DFT results

Pb₂ZnS₃ (No. 71) by AM05 (remark: doubtful: the gap is so narrow that the bands may be crossed or inverted) → calculated energy gap 0.08 eV
CuAuZn₂ (No. 123) by DFT (LDA) → formation energy from the elements -0.17 eV/atom
tetragonal zircon BiVO4 (I41/amd), +0.75% biaxial strain in the (001) plane by DFT (LDA) → calculated minimum direct band gap 2.380 eV
Al₄BP₅ (No. 119) by DFT-PBEsol → C13 70.64 GPa, C33 167.1 GPa, C44 63.22 GPa, Hill-averaged Poisson ratio 0.271, empirical Vickers hardness estimate 7.823 GPa, longitudinal sound velocity v_l (polycrystalline) 8.205 km/s
AlAg₅ (No. 123), +1.5% uniaxial strain along [100] by EAM (force field) → lowest optical phonon frequency at Γ (imaginary shown as negative) 51.22 cm-1
Ag₂LuYSr₂Se₆ (No. 8) by DFT-r2SCAN → m_h* (harmonic average over directions) 0.400 m₀, highest Γ-point phonon frequency of the simulation cell 200.1 cm-1, SrYAgSe₃–SrLuAgSe₃ mixing energy (C2/m endmembers as reference) 0.067 meV per atom
ordered Hf₀.₂₅Ti₀.₇₅RhAs (No. 215) by DFT-HSE06 → formation energy from the elements -1.17 eV/atom
SrCaMgTeO6 (Cm) by SevenNet-0+D3(BJ) (machine-learned potential) → cell volume per atom 12.2 Å^3/atom
Cu3Nb2O8 (P-1) by DFT-HSE06 (remark: not the ground state) → magnetic moment 0.23 μB/atom
MgCaK₂As₂ (No. 115) by DFT-r2SCAN → lowest optical phonon frequency at Γ (imaginary shown as negative) 77.52 cm-1, direction-averaged lattice contribution to the thermal conductivity at 300 K 1.720 W m⁻¹ K⁻¹, lattice thermal conductivity perpendicular to the c axis at 300 K 1.964 W m⁻¹ K⁻¹, phonon thermal conductivity along the c-axis at 300 K 1.230 W m⁻¹ K⁻¹, average lattice thermal conductivity of the isotopically pure crystal at 300 K 1.731 W m⁻¹ K⁻¹
ordered HgTe₀.₂₅S₀.₇₅ (No. 215) by DFT-PBEsol → bulk modulus B 54 GPa
AuGeBi (P3m1) by AM05 (remark: doubtful: it includes the strain energy of another functional's geometry) → formation energy from the elements 0.05 eV/atom
Cu₂InSiS₄ (No. 121) by DFT-r2SCAN → formation energy from the elements -0.53 eV/atom
CdCu₄Sc (No. 216), +1.2% biaxial strain in the (110) plane by r²SCAN+SOC → calculated energy gap 0.00 eV
Ir2Au (I4/mmm) by DFT-PBEsol → Debye temperature Θ_D from the average sound velocity 300.5 K
Al₄Ru₅Nb (No. 123) by DFT-HSE06 → calculated energy gap 0.00 eV